Q: What does HSE06-D3(BJ)//r2SCAN+rVV10 give for the reaction ZrCl* + 3 F* → Zr vacancy + ZrF3Cl(g) at a top Zr atom (originally bonded to 6 F) on amorphous-state ZrF4 (surface unit cell of 1.39 nm²) (remark: not checked against measurements; one site of one small amorphous model)?
A: The desorption energy of the volatile etch product is 2.70 eV.

Q: What does RPBE//r2SCAN+rVV10 give for the reaction Al* + 3 F* → Al vacancy + AlF3(g) at a top Al atom (originally bonded to 5 F) on α-AlF3(01-12), five-coordinated site (surface unit cell of 1.92 nm²) (remark: not checked against measurements)?
A: The desorption energy of the volatile etch product is 3.24 eV.